Task: estimate the r²SCAN result for Mn₄Co₈Ga₃Al [R3̄m].
Answer: electrons per atom (filled shells, Mn 3d) 5.7, band centre from the Fermi level (filled shells, Mn 3d) -2.39 eV, electrons per atom (filled shells, Co 3d) 7.9, band centre from the Fermi level (filled shells, Co 3d) -1.90 eV, electrons per atom (filled shells, Ga 4s) 1.3 and band centre from the Fermi level (filled shells, Ga 4s) -7.61 eV

Q: What does r2SCAN+rVV10 give for TlSb(CO₃)₂ [C2/c]?
A: The electrons per atom (filled shells, Sb 5p) is 1.4, the band centre from the valence band top (filled shells, Sb 5p) is -3.80 eV, the electrons per atom (filled shells, C 2p) is 1.4, the band centre from the valence band top (filled shells, C 2p) is -6.06 eV, the electrons per atom (filled shells, O 2p) is 4.7 and the band centre from the valence band top (filled shells, O 2p) is -3.42 eV.

Q: What does r²SCAN give for Ca₅Si₄ [C2/m]?
A: The electrons per atom (filled shells, Si 3p) is 3.8 and the band centre from the Fermi level (filled shells, Si 3p) is -2.44 eV.

Task: estimate the r2SCAN+rVV10 result for Ba₄BiAsO [Cmcm].
Answer: electrons per atom (filled shells, As 4s) 1.8, band centre from the valence band top (filled shells, As 4s) -8.95 eV, electrons per atom (filled shells, As 4p) 4.8, band centre from the valence band top (filled shells, As 4p) -0.96 eV, electrons per atom (filled shells, O 2p) 5.3 and band centre from the valence band top (filled shells, O 2p) -2.85 eV

Q: What does r2SCAN+U+rVV10 give for MnF₄ [Cmce]?
A: The electrons per atom (filled shells, Mn 3d) is 4.6, the band centre from the valence band top (filled shells, Mn 3d) is -4.20 eV, the electrons per atom (filled shells, F 2p) is 5.5 and the band centre from the valence band top (filled shells, F 2p) is -2.91 eV.

Task: estimate the r²SCAN result for Co₃PdSb₁₂ [R3̄].
Answer: electrons per atom (filled shells, Co 3d) 8.0, band centre from the Fermi level (filled shells, Co 3d) -2.21 eV, electrons per atom (filled shells, Pd 4d) 9.2, band centre from the Fermi level (filled shells, Pd 4d) -4.48 eV, electrons per atom (filled shells, Sb 5s) 1.7 and band centre from the Fermi level (filled shells, Sb 5s) -9.79 eV

Task: estimate the r²SCAN result for Ag9Si2O8(NO3) [P1].
Answer: electrons per atom (filled shells, Ag 4d) 9.8, band centre from the valence band top (filled shells, Ag 4d) -2.54 eV, electrons per atom (filled shells, Si 3p) 0.9, band centre from the valence band top (filled shells, Si 3p) -5.21 eV, electrons per atom (filled shells, N 2p) 1.8 and band centre from the valence band top (filled shells, N 2p) -9.28 eV

Q: What does r2SCAN+rVV10 give for AgPtCl6 [C2/c]?
A: The electrons per atom (filled shells, Ag 4d) is 9.6, the band centre from the Fermi level (filled shells, Ag 4d) is -3.27 eV, the electrons per atom (filled shells, Pt 5d) is 8.0, the band centre from the Fermi level (filled shells, Pt 5d) is -4.21 eV, the electrons per atom (filled shells, Cl 3p) is 5.3 and the band centre from the Fermi level (filled shells, Cl 3p) is -2.77 eV.

Q: What does r²SCAN give for TlSO₃Cl [R3̄m]?
A: The electrons per atom (filled shells, Tl 6s) is 2.0, the band centre from the valence band top (filled shells, Tl 6s) is -1.87 eV, the electrons per atom (filled shells, Tl 6p) is 0.4, the band centre from the valence band top (filled shells, Tl 6p) is -3.03 eV, the electrons per atom (filled shells, S 3p) is 1.5 and the band centre from the valence band top (filled shells, S 3p) is -5.77 eV.

Q: What does r²SCAN give for FeGa [R-3m]?
A: The electrons per atom (filled shells, Fe 3d) is 6.8, the band centre from the Fermi level (filled shells, Fe 3d) is -2.79 eV, the electrons per atom (filled shells, Ga 4s) is 1.2, the band centre from the Fermi level (filled shells, Ga 4s) is -7.05 eV, the electrons per atom (filled shells, Ga 4p) is 2.4 and the band centre from the Fermi level (filled shells, Ga 4p) is -4.24 eV.

Task: estimate the r2SCAN+rVV10 result for SrEuAu₂Sb₂ [P3̄m1].
Answer: electrons per atom (filled shells, Eu 5d) 1.6, electrons per atom (filled shells, Eu 4f) 6.9, band centre from the Fermi level (filled shells, Eu 4f) -0.40 eV, electrons per atom (filled shells, Au 5d) 9.7, band centre from the Fermi level (filled shells, Au 5d) -5.34 eV and electrons per atom (filled shells, Sb 5s) 1.6

Q: What does r²SCAN give for Sc₂FeZn₆ [C2/m]?
A: The electrons per atom (filled shells, Sc 3d) is 2.2, the band centre from the Fermi level (filled shells, Sc 3d) is -1.62 eV, the electrons per atom (filled shells, Fe 3d) is 6.9, the band centre from the Fermi level (filled shells, Fe 3d) is -2.52 eV, the electrons per atom (filled shells, Zn 3d) is 10 and the band centre from the Fermi level (filled shells, Zn 3d) is -7.54 eV.

Task: estimate the r²SCAN result for Zr(C₂O₄)(OH)₂ [C2/c].
Answer: electrons per atom (filled shells, Zr 4d) 1.7, band centre from the valence band top (filled shells, Zr 4d) -3.69 eV, electrons per atom (filled shells, H 1s) 0.3, band centre from the valence band top (filled shells, H 1s) -5.61 eV, electrons per atom (filled shells, C 2p) 1.9 and band centre from the valence band top (filled shells, C 2p) -6.35 eV

Q: What does r²SCAN give for Al₂Sn(BO₃)₂F₂ [I4₁/amd]?
A: The electrons per atom (filled shells, B 2p) is 1.0, the band centre from the valence band top (filled shells, B 2p) is -5.05 eV, the electrons per atom (filled shells, O 2p) is 5.0, the band centre from the valence band top (filled shells, O 2p) is -3.70 eV, the electrons per atom (filled shells, F 2p) is 5.7 and the band centre from the valence band top (filled shells, F 2p) is -4.72 eV.

Task: estimate the r²SCAN result for MnCu₅Ga₂ [P4/mmm].
Answer: electrons per atom (filled shells, Ga 4p) 3.0 and band centre from the Fermi level (filled shells, Ga 4p) -3.84 eV

Q: What does r²SCAN give for Ag₇Sb₉O₂₅ [R3m]?
A: The electrons per atom (filled shells, Ag 4d) is 9.9, the band centre from the valence band top (filled shells, Ag 4d) is -1.79 eV, the electrons per atom (filled shells, Sb 5s) is 0.8, the band centre from the valence band top (filled shells, Sb 5s) is -8.86 eV, the electrons per atom (filled shells, Sb 5p) is 1.1 and the band centre from the valence band top (filled shells, Sb 5p) is -5.40 eV.

Task: estimate the r2SCAN+rVV10 result for C24H24N2O8 [P-1].
Answer: electrons per atom (filled shells, N 2p) 3.9 and band centre from the valence band top (filled shells, N 2p) -7.13 eV

Task: estimate the r²SCAN result for ScCu₃Zn₂ [P6₃/mmc].
Answer: electrons per atom (filled shells, Sc 3d) 2.0, band centre from the Fermi level (filled shells, Sc 3d) -2.09 eV, electrons per atom (filled shells, Cu 3d) 9.8, band centre from the Fermi level (filled shells, Cu 3d) -3.35 eV, electrons per atom (filled shells, Zn 3d) 10 and band centre from the Fermi level (filled shells, Zn 3d) -7.49 eV

Q: What does r²SCAN give for La2Co2In [Immm]?
A: The electrons per atom (filled shells, La 5d) is 2.3, the band centre from the Fermi level (filled shells, La 5d) is -1.82 eV, the electrons per atom (filled shells, La 4f) is 0.2, the band centre from the Fermi level (filled shells, La 4f) is -1.26 eV, the electrons per atom (filled shells, Co 3d) is 7.8 and the band centre from the Fermi level (filled shells, Co 3d) is -1.97 eV.

Q: What does r2SCAN+rVV10 give for K₃Ca₂UTe₆ [C2/m]?
A: The electrons per atom (filled shells, K 3p) is 6.0, the band centre from the valence band top (filled shells, K 3p) is -13.25 eV, the electrons per atom (filled shells, U 6d) is 2.6, the electrons per atom (filled shells, U 5f) is 2.9, the band centre from the valence band top (filled shells, U 5f) is -0.40 eV and the electrons per atom (filled shells, Te 5s) is 1.8.

Task: estimate the r²SCAN result for Hf3Rh2Ga3 [P-62m].
Answer: electrons per atom (filled shells, Ga 4p) 2.3 and band centre from the Fermi level (filled shells, Ga 4p) -3.00 eV

Q: What does r²SCAN give for Ti₈Ga₄C₃N [P3̄m1]?
A: The electrons per atom (filled shells, Ti 3d) is 2.8, the band centre from the Fermi level (filled shells, Ti 3d) is -2.37 eV, the electrons per atom (filled shells, Ga 4s) is 1.2, the band centre from the Fermi level (filled shells, Ga 4s) is -5.97 eV, the electrons per atom (filled shells, Ga 4p) is 2.3 and the band centre from the Fermi level (filled shells, Ga 4p) is -2.58 eV.

Q: What does r²SCAN give for Hf₈C₄N [R3̄m]?
A: The electrons per atom (filled shells, Hf 5d) is 2.8, the band centre from the Fermi level (filled shells, Hf 5d) is -2.80 eV, the electrons per atom (filled shells, C 2p) is 3.3, the band centre from the Fermi level (filled shells, C 2p) is -3.63 eV, the electrons per atom (filled shells, N 2p) is 4.1 and the band centre from the Fermi level (filled shells, N 2p) is -4.85 eV.

Task: estimate the r2SCAN+U result for Sr₄CuZnW₂O₁₂ [P4/m].
Answer: electrons per atom (filled shells, O 2p) 5.1 and band centre from the valence band top (filled shells, O 2p) -2.69 eV

Q: What does r²SCAN give for CaIrGa₆ [P4/mmm]?
A: The electrons per atom (filled shells, Ir 5d) is 8.2, the band centre from the Fermi level (filled shells, Ir 5d) is -2.89 eV, the electrons per atom (filled shells, Ga 4s) is 1.1, the band centre from the Fermi level (filled shells, Ga 4s) is -6.75 eV, the electrons per atom (filled shells, Ga 4p) is 2.2 and the band centre from the Fermi level (filled shells, Ga 4p) is -3.65 eV.

Task: estimate the r²SCAN result for Na₄Mn₃TaS₈ [R3̄m].
Answer: electrons per atom (filled shells, Mn 3d) 5.2, band centre from the Fermi level (filled shells, Mn 3d) -3.08 eV, electrons per atom (filled shells, Ta 5d) 3.4, electrons per atom (filled shells, S 3p) 5.0 and band centre from the Fermi level (filled shells, S 3p) -3.14 eV

Task: estimate the r²SCAN result for Y2ZnAl3 [P63/mmc].
Answer: electrons per atom (filled shells, Y 4d) 2.3, band centre from the Fermi level (filled shells, Y 4d) -1.87 eV, electrons per atom (filled shells, Zn 3d) 9.9, band centre from the Fermi level (filled shells, Zn 3d) -7.46 eV, electrons per atom (filled shells, Al 3p) 2.4 and band centre from the Fermi level (filled shells, Al 3p) -3.04 eV

Task: estimate the r²SCAN result for BaLa2Ir [R3m].
Answer: electrons per atom (filled shells, Ba 5p) 6.0, band centre from the Fermi level (filled shells, Ba 5p) -14.63 eV, electrons per atom (filled shells, La 5d) 2.1, band centre from the Fermi level (filled shells, La 5d) -2.04 eV, electrons per atom (filled shells, La 4f) 0.2 and band centre from the Fermi level (filled shells, La 4f) -2.39 eV

Task: estimate the r²SCAN result for Ti₃FeIr₂GaAl₂ [Amm2].
Answer: electrons per atom (filled shells, Ga 4s) 1.2, band centre from the Fermi level (filled shells, Ga 4s) -7.03 eV, electrons per atom (filled shells, Ga 4p) 2.5, band centre from the Fermi level (filled shells, Ga 4p) -3.23 eV, electrons per atom (filled shells, Al 3p) 2.4 and band centre from the Fermi level (filled shells, Al 3p) -3.21 eV

Q: What does r2SCAN+rVV10 give for Pb₃O₂(SO₄) [P2₁/m]?
A: The electrons per atom (filled shells, O 2p) is 4.9 and the band centre from the valence band top (filled shells, O 2p) is -3.28 eV.

Q: What does r²SCAN give for Rb6Be8O11 [P-1]?
A: The electrons per atom (filled shells, Rb 4p) is 5.9, the band centre from the valence band top (filled shells, Rb 4p) is -9.89 eV, the electrons per atom (filled shells, O 2p) is 5.1 and the band centre from the valence band top (filled shells, O 2p) is -1.99 eV.

Q: What does r2SCAN+rVV10 give for Sr₂Y₂Bi₂P [I4/mmm]?
A: The electrons per atom (filled shells, Y 4d) is 2.1, the electrons per atom (filled shells, Bi 6s) is 1.8, the band centre from the Fermi level (filled shells, Bi 6s) is -11.29 eV, the electrons per atom (filled shells, Bi 6p) is 4.4, the band centre from the Fermi level (filled shells, Bi 6p) is -2.78 eV and the electrons per atom (filled shells, P 3p) is 4.1.